Relaxed structures from a DFT study of interstitial La at the perfect screw dislocation in Si (Fd-3m)

They can include metastable forms and reference structures, such as a clean host or a free molecule. Learned potentials proposed many of the starting structures, and made any amorphous part.

The defect in the dipole's cell (LaSi576, charge +1), relaxed in r2SCAN:
577
Lattice="20.3435 -18.8596 1.9249 19.8426 18.8596 -1.9245 0 0 15.3992" pbc="T T T"
Si 28.842 9.887 -0.833
Si 13.277 8.959 -0.712
Si 26.619 9.108 -0.65
Si 13.274 6.604 -0.634
Si 26.598 6.761 -0.615
Si 15.502 9.749 -0.577
Si 15.509 12.1 -0.582
Si 19.959 9.032 -0.48
Si 22.176 9.846 -0.494
Si 22.179 12.203 -0.477
Si 17.721 12.92 -0.483
Si 24.398 13.019 -0.543
Si 17.752 5.863 -0.448
Si 24.394 5.932 -0.448
Si 19.965 6.676 -0.413
Si 17.714 15.275 -0.393
Si 17.779 3.51 -0.291
Si 24.376 3.576 -0.299
Si 19.925 16.092 -0.342
Si 22.184 2.753 -0.243
Si 30.792 3.725 -0.136
Si 19.877 18.443 -0.128
Si 26.658 -0.382 0.049
Si 15.733 0.354 -0.019
Si 22.269 0.399 -0.032
Si 34.532 3.419 0.045
Si 13.57 -0.461 0.053
Si 5.612 0.439 0.058
Si 28.785 0.519 0.309
Si 5.511 2.784 0.322
Si 24.634 -3.519 0.398
Si 13.501 -2.819 0.367
Si 26.855 -2.711 0.532
Si 7.735 3.508 0.584
Si 11.293 -6.015 0.748
Si 11.314 -3.698 0.658
Si 7.714 5.881 0.686
Si 29.136 -6.678 0.815
Si 9.925 6.65 1.037
Si 9.921 9.013 0.953
Si 9.03 -6.63 1.109
Si 31.351 -5.908 1.136
Si 29.926 6.839 1.102
Si 29.971 9.159 1.069
Si 31.35 -3.533 1.195
Si 12.155 9.759 1.165
Si 33.603 -2.854 1.338
Si 12.202 2.67 1.345
Si 14.401 5.837 1.341
Si 27.7 6.047 1.31
Si 25.521 9.867 1.318
Si 25.53 12.23 1.341
Si 14.383 12.891 1.312
Si 6.762 -2.658 1.394
Si 27.536 3.726 1.429
Si 16.622 6.633 1.445
Si 16.618 8.988 1.373
Si 23.3 9.066 1.422
Si 18.834 9.799 1.435
Si 18.833 12.154 1.447
Si 4.543 -3.48 1.497
Si 33.509 -0.52 1.528
Si 14.418 3.479 1.497
Si 21.087 5.894 1.527
Si 23.301 6.709 1.487
Si 21.049 12.964 1.461
Si 10.288 -0.552 1.603
Si 21.033 15.317 1.567
Si 18.907 2.721 1.671
Si 25.422 2.783 1.664
Si 21.114 3.538 1.682
Si 35.713 0.346 1.76
Si 23.319 -0.402 1.948
Si 12.406 0.348 1.886
Si 2.219 0.41 1.855
Si 18.983 0.37 1.925
Si 25.482 0.417 1.889
Si 16.777 -0.444 1.965
Si 6.686 -0.333 2.014
Si 35.675 2.709 1.985
Si 19.235 -16.138 2.059
Si 21.425 -15.312 2.13
Si 21.266 -3.56 2.214
Si 16.828 -2.797 2.192
Si 4.393 3.574 2.244
Si 30.916 3.684 2.221
Si 21.355 -12.96 2.303
Si 16.876 -12.264 2.345
Si 19.077 -6.723 2.336
Si 21.296 -5.914 2.345
Si 14.616 -3.598 2.297
Si 23.477 -2.744 2.262
Si 14.651 -13.094 2.427
Si 23.57 -12.152 2.385
Si 16.863 -9.899 2.415
Si 23.565 -9.796 2.426
Si 19.086 -9.081 2.37
Si 14.627 -5.952 2.428
Si 25.786 -6.633 2.504
Si 10.151 -2.771 2.526
Si 25.784 -8.988 2.564
Si 28.036 -3.495 2.563
Si 8.825 2.869 2.635
Si 12.392 -9.08 2.658
Si 12.409 -6.735 2.655
Si 28.024 -5.866 2.682
Si 28.776 0.568 2.827
Si 32.82 2.479 2.791
Si 8.717 0.566 2.922
Si 31.115 5.964 2.91
Si 11.057 5.846 3.032
Si 32.501 -6.748 3.061
Si 7.922 -5.851 3.105
Si 13.27 8.994 3.142
Si 28.865 9.859 3.06
Si 7.942 -3.484 3.181
Si 30.254 -2.766 3.151
Si 28.785 2.876 3.19
Si 11.066 3.48 3.176
Si 13.278 6.632 3.221
Si 26.632 9.1 3.239
Si 34.728 -3.618 3.285
Si 26.627 6.745 3.289
Si 15.496 9.774 3.272
Si 22.173 9.839 3.349
Si 15.493 12.13 3.266
Si 24.395 13.006 3.293
Si 17.745 5.853 3.396
Si 24.414 5.932 3.424
Si 19.959 6.67 3.43
Si 19.956 9.026 3.364
Si 22.177 12.195 3.366
Si 17.711 12.934 3.367
Si 36.934 -2.796 3.454
Si 3.397 -2.718 3.468
Si 32.538 0.275 3.521
Si 15.554 2.685 3.48
Si 17.766 3.498 3.546
Si 17.698 15.291 3.458
Si 19.91 16.1 3.513
Si 36.906 -0.438 3.639
Si 22.218 2.754 3.649
Si 24.419 3.578 3.607
Si 39.113 0.37 3.738
Si 19.852 18.45 3.748
Si 3.254 -0.378 3.78
Si 26.756 -0.347 3.756
Si 15.601 0.343 3.838
Si 13.377 -0.47 3.935
Si 20.095 -0.42 3.879
Si 5.416 0.44 3.876
Si 22.286 0.4 3.868
Si 22.539 -16.099 4.033
Si 18.078 -15.374 3.979
Si 34.572 3.494 3.996
Si 17.944 -3.588 4.131
Si 20.155 -2.773 4.112
Si 30.412 -0.531 4.063
Si 18.007 -13.025 4.241
Si 20.223 -12.195 4.239
Si 24.631 -3.498 4.244
Si 13.487 -2.815 4.216
Si 5.494 2.797 4.174
Si 24.694 -12.934 4.31
Si 20.214 -9.839 4.294
Si 22.437 -9.029 4.337
Si 15.747 -6.747 4.336
Si 22.431 -6.671 4.293
Si 17.965 -5.943 4.256
Si 13.529 -12.262 4.431
Si 15.75 -9.107 4.36
Si 24.654 -5.86 4.387
Si 26.855 -2.679 4.356
Si 26.914 -12.151 4.488
Si 13.527 -9.905 4.513
Si 26.909 -9.797 4.503
Si 11.254 -3.528 4.473
Si 7.672 3.686 4.472
Si 11.256 -5.902 4.587
Si 7.672 6.004 4.551
Si 29.136 -9.045 4.747
Si 29.141 -6.686 4.67
Si 9.925 9.025 4.803
Si 9.921 6.666 4.882
Si 30.029 9.02 4.921
Si 9.037 -6.638 4.992
Si 31.392 -6.015 4.971
Si 31.411 -3.692 5.017
Si 30.011 6.631 5.021
Si 12.152 9.777 5.041
La 31.116 3.553 5.136
Si 33.621 -2.85 5.197
Si 6.77 -2.686 5.208
Si 12.215 2.641 5.222
Si 14.401 5.824 5.187
Si 27.769 5.908 5.181
Si 16.619 8.985 5.213
Si 25.5 9.891 5.165
Si 25.514 12.243 5.192
Si 14.378 12.908 5.179
Si 4.55 -3.497 5.332
Si 14.429 3.462 5.348
Si 27.827 3.536 5.341
Si 16.622 6.629 5.289
Si 23.286 6.715 5.333
Si 23.288 9.071 5.27
Si 18.837 9.799 5.279
Si 18.837 12.156 5.288
Si 21.056 12.968 5.305
Si 33.716 -0.505 5.395
Si 8.7 0.531 5.438
Si 21.074 5.897 5.371
Si 21.044 15.323 5.407
Si 18.88 2.718 5.511
Si 25.587 2.762 5.526
Si 21.079 3.542 5.522
Si 35.865 0.343 5.611
Si 6.578 -0.363 5.715
Si 18.96 0.366 5.748
Si 25.693 0.417 5.722
Si 16.771 -0.452 5.766
Si 23.458 -0.387 5.797
Si 2.213 0.411 5.756
Si 19.222 -16.137 5.874
Si 12.302 0.317 5.879
Si 35.768 2.699 5.857
Si 21.419 -15.32 5.965
Si 16.818 -2.803 6.032
Si 21.36 -12.968 6.145
Si 14.608 -3.612 6.141
Si 21.283 -3.546 6.068
Si 23.502 -2.731 6.121
Si 4.379 3.572 6.098
Si 16.873 -12.242 6.206
Si 23.576 -12.159 6.232
Si 19.089 -9.07 6.222
Si 19.084 -6.713 6.189
Si 21.305 -5.902 6.197
Si 14.632 -13.037 6.316
Si 16.865 -9.881 6.271
Si 23.564 -9.804 6.273
Si 25.783 -6.657 6.347
Si 14.626 -5.969 6.269
Si 8.834 2.754 6.339
Si 25.79 -9.02 6.406
Si 28.008 -3.5 6.392
Si 12.407 -9.104 6.479
Si 12.399 -6.742 6.458
Si 28.007 -5.869 6.526
Si 10.16 -2.883 6.517
Si 30.365 -0.545 6.596
Si 10.267 -0.577 6.781
Si 30.261 -2.863 6.863
Si 11.04 5.842 6.873
Si 28.86 9.849 6.859
Si 32.496 -6.727 6.957
Si 7.896 -5.829 6.954
Si 11.034 3.474 6.996
Si 13.276 8.961 6.984
Si 26.629 9.091 7.045
Si 7.908 -3.471 7.055
Si 31.117 5.918 7.07
Si 13.273 6.606 7.063
Si 26.615 6.741 7.096
Si 15.499 9.755 7.114
Si 15.505 12.108 7.105
Si 34.715 -3.596 7.165
Si 32.736 2.495 7.231
Si 17.75 5.862 7.245
Si 19.957 9.034 7.214
Si 22.174 9.847 7.2
Si 22.177 12.204 7.218
Si 17.719 12.922 7.214
Si 24.397 13.019 7.152
Si 36.928 -2.796 7.321
Si 3.417 -2.72 7.307
Si 32.511 0.196 7.272
Si 15.569 2.694 7.34
Si 24.405 5.924 7.25
Si 19.963 6.678 7.281
Si 17.712 15.277 7.304
Si 17.774 3.509 7.401
Si 24.414 3.569 7.404
Si 19.923 16.094 7.355
Si 36.896 -0.445 7.546
Si 22.208 2.75 7.453
Si 28.825 2.815 7.469
Si 3.387 -0.377 7.636
Si 39.086 0.374 7.617
Si 19.876 18.445 7.569
Si 20.071 -0.422 7.703
Si 15.731 0.352 7.678
Si 22.277 0.397 7.669
Si 18.121 -15.353 7.818
Si 13.568 -0.464 7.751
Si 26.678 -0.374 7.763
Si 5.609 0.443 7.757
Si 22.518 -16.095 7.89
Si 34.712 3.476 7.853
Si 17.934 -3.584 7.977
Si 20.146 -2.773 7.956
Si 5.508 2.786 8.017
Si 18.022 -13.008 8.088
Si 20.236 -12.189 8.081
Si 20.22 -9.835 8.141
Si 22.432 -6.673 8.142
Si 17.956 -5.942 8.106
Si 24.641 -3.514 8.099
Si 13.501 -2.823 8.065
Si 28.805 0.523 8.067
Si 24.694 -12.933 8.169
Si 15.742 -9.11 8.223
Si 22.441 -9.028 8.184
Si 15.735 -6.748 8.191
Si 24.656 -5.872 8.234
Si 26.865 -2.707 8.238
Si 30.967 3.641 8.188
Si 7.734 3.507 8.282
Si 13.501 -12.256 8.351
Si 26.906 -12.132 8.386
Si 13.502 -9.88 8.387
Si 26.905 -9.782 8.381
Si 11.297 -6.024 8.445
Si 11.314 -3.705 8.355
Si 7.713 5.881 8.384
Si 29.138 -6.673 8.516
Si 29.14 -9.037 8.599
Si 9.925 6.648 8.736
Si 9.92 9.011 8.651
Si 9.038 -6.656 8.798
Si 31.354 -5.903 8.835
Si 29.972 9.156 8.78
Si 31.354 -3.525 8.903
Si 29.916 6.837 8.896
Si 12.154 9.755 8.864
Si 12.202 2.67 9.043
Si 14.4 5.837 9.038
Si 27.691 6.041 9.04
Si 25.52 9.865 9.009
Si 25.53 12.227 9.032
Si 14.389 12.867 9.013
Si 33.602 -2.832 9.094
Si 6.76 -2.654 9.087
Si 16.622 6.633 9.138
Si 16.618 8.986 9.064
Si 23.297 9.066 9.114
Si 18.833 9.799 9.131
Si 18.833 12.154 9.143
Si 4.542 -3.479 9.192
Si 14.417 3.479 9.194
Si 27.574 3.724 9.215
Si 21.082 5.895 9.218
Si 23.296 6.709 9.178
Si 21.048 12.964 9.157
Si 10.288 -0.553 9.3
Si 33.523 -0.49 9.294
Si 21.033 15.317 9.263
Si 18.9 2.72 9.359
Si 25.444 2.783 9.375
Si 21.106 3.538 9.364
Si 35.744 0.333 9.472
Si 12.406 0.346 9.584
Si 2.218 0.412 9.553
Si 18.981 0.37 9.621
Si 25.488 0.418 9.597
Si 19.206 -16.132 9.746
Si 16.775 -0.445 9.662
Si 23.324 -0.4 9.65
Si 6.685 -0.331 9.71
Si 21.406 -15.311 9.823
Si 35.771 2.683 9.752
Si 21.269 -3.557 9.913
Si 16.827 -2.798 9.89
Si 4.389 3.574 9.938
Si 21.353 -12.959 9.998
Si 19.082 -6.716 10.036
Si 21.3 -5.909 10.045
Si 14.615 -3.599 9.996
Si 23.48 -2.741 9.962
Si 16.896 -12.237 10.058
Si 23.569 -12.153 10.082
Si 16.875 -9.879 10.124
Si 23.563 -9.796 10.124
Si 19.095 -9.071 10.071
Si 14.627 -5.953 10.129
Si 14.677 -13.051 10.176
Si 25.784 -6.635 10.204
Si 10.151 -2.773 10.221
Si 25.782 -8.99 10.262
Si 28.034 -3.501 10.27
Si 8.826 2.868 10.333
Si 12.394 -9.081 10.371
Si 12.409 -6.735 10.358
Si 28.021 -5.87 10.384
Si 8.717 0.565 10.619
Si 28.783 0.59 10.58
Si 30.927 3.71 10.607
Si 11.057 5.844 10.731
Si 31.097 6.028 10.731
Si 32.501 -6.754 10.76
Si 7.92 -5.853 10.789
Si 13.271 8.99 10.842
Si 28.847 9.892 10.754
Si 7.941 -3.485 10.869
Si 30.25 -2.774 10.852
Si 11.067 3.478 10.875
Si 13.279 6.629 10.921
Si 26.621 9.111 10.935
Si 34.743 -3.651 10.997
Si 28.77 2.89 11.031
Si 26.6 6.759 11.001
Si 15.502 9.756 10.97
Si 22.173 9.839 11.044
Si 15.503 12.105 10.963
Si 24.396 13.006 10.987
Si 17.743 5.855 11.092
Si 24.392 5.936 11.118
Si 19.958 6.67 11.125
Si 19.956 9.026 11.06
Si 22.177 12.195 11.063
Si 17.716 12.925 11.07
Si 36.942 -2.81 11.162
Si 3.397 -2.718 11.165
Si 15.554 2.687 11.177
Si 17.765 3.5 11.24
Si 17.707 15.281 11.164
Si 19.917 16.095 11.214
Si 32.553 0.279 11.317
Si 22.188 2.754 11.331
Si 24.376 3.581 11.287
Si 36.919 -0.456 11.354
Si 39.122 0.364 11.443
Si 3.253 -0.378 11.477
Si 26.757 -0.344 11.469
Si 15.601 0.345 11.536
Si 19.857 18.444 11.453
Si 13.377 -0.468 11.634
Si 20.09 -0.42 11.576
Si 5.415 0.441 11.573
Si 22.277 0.402 11.564
Si 22.534 -16.098 11.724
Si 18.119 -15.356 11.71
Si 34.684 3.484 11.706
Si 17.943 -3.585 11.83
Si 20.154 -2.771 11.81
Si 30.414 -0.554 11.762
Si 20.238 -12.189 11.941
Si 24.63 -3.498 11.945
Si 13.487 -2.812 11.915
Si 32.553 2.56 11.934
Si 5.494 2.797 11.869
Si 18.023 -13.007 11.952
Si 24.693 -12.934 12.008
Si 20.22 -9.833 11.996
Si 22.442 -9.027 12.037
Si 15.749 -6.74 12.039
Si 22.432 -6.669 11.993
Si 17.967 -5.939 11.957
Si 15.752 -9.096 12.068
Si 24.654 -5.86 12.087
Si 26.851 -2.679 12.059
Si 13.519 -12.245 12.176
Si 26.913 -12.154 12.186
Si 13.528 -9.892 12.233
Si 26.907 -9.801 12.202
Si 11.253 -3.522 12.17
Si 7.672 3.685 12.169
Si 11.253 -5.894 12.286
Si 7.671 6.002 12.25
Si 29.134 -9.052 12.447
Si 29.138 -6.695 12.37
Si 9.924 9.019 12.503
Si 9.921 6.662 12.582
Si 29.986 9.083 12.625
Si 9.027 -6.617 12.682
Si 31.39 -6.031 12.672
Si 31.405 -3.712 12.718
Si 29.957 6.732 12.693
Si 12.152 9.769 12.742
Si 33.635 -2.922 12.913
Si 6.771 -2.687 12.902
Si 12.218 2.642 12.923
Si 14.403 5.824 12.888
Si 27.743 5.923 12.881
Si 16.623 8.981 12.917
Si 25.493 9.9 12.865
Si 25.51 12.25 12.892
Si 14.391 12.864 12.879
Si 4.551 -3.498 13.028
Si 14.433 3.462 13.05
Si 27.714 3.553 13.027
Si 16.626 6.626 12.992
Si 23.275 6.719 13.033
Si 23.283 9.075 12.969
Si 18.841 9.795 12.981
Si 18.841 12.151 12.991
Si 21.06 12.964 13.006
Si 33.744 -0.598 13.115
Si 8.7 0.531 13.137
Si 21.066 5.9 13.071
Si 21.048 15.32 13.109
Si 18.872 2.721 13.209
Si 25.51 2.781 13.207
Si 21.068 3.545 13.218
Si 35.869 0.335 13.315
Si 6.578 -0.364 13.411
Si 18.957 0.369 13.447
Si 25.667 0.432 13.415
Si 16.77 -0.449 13.466
Si 23.445 -0.388 13.493
Si 2.217 0.408 13.458
Si 19.252 -16.142 13.594
Si 12.303 0.318 13.58
Si 35.832 2.7 13.572
Si 21.44 -15.321 13.67
Si 16.818 -2.8 13.731
Si 21.368 -12.968 13.848
Si 14.608 -3.606 13.841
Si 21.28 -3.546 13.767
Si 23.495 -2.732 13.82
Si 4.39 3.571 13.799
Si 16.884 -12.228 13.91
Si 23.582 -12.16 13.933
Si 19.095 -9.064 13.924
Si 19.086 -6.709 13.89
Si 21.306 -5.901 13.897
Si 14.661 -13.042 14.026
Si 16.873 -9.871 13.975
Si 23.565 -9.806 13.975
Si 25.779 -6.663 14.047
Si 14.624 -5.96 13.97
Si 8.834 2.755 14.038
Si 25.79 -9.024 14.106
Si 27.999 -3.512 14.089
Si 12.385 -9.084 14.184
Si 12.397 -6.728 14.159
Si 28.002 -5.878 14.225
Si 10.159 -2.88 14.217
Si 30.35 -0.575 14.266
Si 32.55 2.497 14.415
Si 10.267 -0.575 14.482
Si 30.248 -2.882 14.562
Si 11.04 5.841 14.574
Si 31.073 5.972 14.593
Si 32.497 -6.737 14.658
Si 7.891 -5.819 14.654
Si 11.034 3.474 14.696
Si 7.905 -3.465 14.754
Si 34.74 -3.657 14.859
Si 32.482 0.203 14.904
Si 36.932 -2.803 15.023
Si 3.421 -2.723 15.008
Si 15.574 2.695 15.043
Si 28.684 2.789 15.028
Si 3.39 -0.38 15.338
Si 36.895 -0.449 15.252
Si 39.088 0.369 15.319
Si 20.066 -0.422 15.403
Si 18.167 -15.351 15.544
Si 22.533 -16.098 15.595
Si 17.933 -3.583 15.677
Si 20.145 -2.772 15.656
Si 18.034 -13.008 15.788
Si 20.243 -12.187 15.783
Si 20.223 -9.835 15.843
Si 22.431 -6.675 15.843
Si 17.956 -5.939 15.806
Si 24.695 -12.935 15.872
Si 15.738 -9.103 15.919
Si 22.442 -9.029 15.885
Si 15.736 -6.743 15.89
Si 24.653 -5.875 15.934
Si 13.488 -12.244 16.023
Si 26.907 -12.133 16.087
Si 13.502 -9.875 16.074
Si 26.905 -9.784 16.081
Si 29.139 -9.041 16.299
